Simulation summary

formula  symmetry  system  theory  remark  result
LaAuInGa2  -  thin film exposing the (100) face, ~9 Å slab cut parallel to {100} of the tetragonal parent structure, with Sn occupying the outermost Ga sites  DFT-PBEsol  -  density of electronic states g(E) within roughly 0.2 eV on either side of the Fermi level 0.416 states/eV per atom
K2RuBr6  C2/m, no. 12  neutral bromine vacancy defect (2-fold site), 36-atom cell, μ_i = μ_i(pure element)  DFT-PBEsol  -  defect formation energy 1.23 eV
Hf2Mn3Fe  R-3m, no. 166  neutral manganese-on-iron antisite defect, cell size N_atoms = 24  PBEsol+DMFT  -  largest screened d-shell local moment in the paramagnetic phase 1.137 Bohr magnetons; largest instantaneous d-shell moment m_inst 2.333 Bohr magnetons
La4CoSb2  Cmmm  -  BEEF-vdW  -  E_form -0.69 eV atom⁻¹
(010)-oriented La2PtCuGe4 surface  Amm2, no. 38  4.3 Å thick film  hybrid DFT (HSE06)  -  density of electronic states g(E) within roughly 0.2 eV on either side of the Fermi level 0.292 states/eV per atom
Hf2Al2Si2C5  R3m, no. 160  cadmium incorporated on the aluminum sublattice (3-fold site), 1 of 8 replaced  DFT-PBEsol  -  density of electronic states g(E) within roughly 0.4 eV on either side of the Fermi level 0.153 states/eV per atom
(100)-oriented HfTaAg surface  P4/nmm, no. 129  13.5 Å thick film  DFT (r2SCAN)  -  density of electronic states g(E) within roughly 0.2 eV on either side of the Fermi level 0.908 states/eV per atom
AgCoCl3  -  neutral cobalt vacancy defect in a sheet, cell size N_atoms = 20  r2SCAN+rVV10  not the ground state; doubtful  work function 6.59 eV
PtCo2Ru2Al5  C2/m  -  DFT (r2SCAN)  -  atomic volume 14.1 Å3/atom
NbVMo2  Fm-3m  -  PET-MAD-S 1.6 (machine-learned potential)  -  lowest ω_opt(Γ) (< 0 if imaginary) 181.9 cm^-1
Ba5In2Sn  Fmmm, no. 69  antimony incorporated on the tin sublattice, 1 of 4 replaced  DFT-PBEsol  -  energy of substitution -0.99 eV
HfTi4NbN6  P4mm, no. 99  neutral niobium-on-titanium antisite defect (site 1 of 4), cell size N_atoms = 48  rev-vdW-DF2  -  density of electronic states g(E) within roughly 0.4 eV on either side of the Fermi level 0.406 states/eV per atom
Co2NiPt7Pd2  I4mm, no. 107  -  DFT-PBEsol  -  atomic volume 13.9 Å3/atom
La3Co2Ni4  C2/m  (010) surface, 7.9 Å film  r2SCAN+rVV10  -  work function 3.31 eV
Ge6Si5C  Pm, no. 6  neutral silicon vacancy defect (site 1 of 5), 72-atom cell, μ_i = μ_i(pure element)  MACE-MPA-0 (machine-learned potential)  doubtful: a label or description may not fit the structure that was computed  defect formation energy 1.24 eV
Ba2La4Sb3O2  I4/mmm  (101) surface, 14.5 Å film  hybrid DFT (HSE06)  -  density of electronic states g(E) within roughly 0.2 eV on either side of the Fermi level 0.468 states/eV per atom